Computed values

C15 LaRu2 (Fd-3m) by r²SCAN -> mass density 9.96 g/cm³, ΔE vs. competing phases 62 meV/atom, cohesive energy 5.61 eV atom⁻¹, DOS at the Fermi level 1.08 per eV per atom
HfMoN₂ (P6₃/mmc, #194) by r²SCAN -> mass density 11.54 g/cm³, ΔE vs. competing phases 394 meV/atom, cohesive energy 6.30 eV atom⁻¹, DOS at the Fermi level 0.72 per eV per atom
Ca5Si2N6 (C2/c) by r²SCAN+rVV10 -> mass density 3.10 g/cm³, ΔE vs. competing phases -29 meV/atom, cohesive energy 5.21 eV atom⁻¹
Heusler ScCu₂Al by r²SCAN -> mass density 5.66 g/cm³, cohesive energy 4.29 eV atom⁻¹, DOS at the Fermi level 0.365 per eV per atom
ordered SrHf₀.₈₇₅Ti₀.₁₂₅N₂ (C2/m, #12) by r²SCANh -> mass density 8.21 g/cm³, ΔE vs. competing phases 55 meV/atom
rhombohedral BiAlO₃ by r²SCAN -> mass density 8.49 g/cm³, ΔE vs. competing phases 52 meV/atom, cohesive energy 5.13 eV atom⁻¹ [observed: density 8.201 g/cm³ (perovskite, from unit-cell volume)]
Ba3MgSb2O9 (P63/mmc) by r²SCAN+rVV10 -> mass density 6.45 g/cm³, ΔE vs. competing phases -84 meV/atom, cohesive energy 5.26 eV atom⁻¹
Pb2O3 (P21/c) by r²SCAN -> mass density 9.80 g/cm³, ΔE vs. competing phases 6 meV/atom, cohesive energy 3.90 eV atom⁻¹ [observed: density 10.05 g/cm³ (298 K)]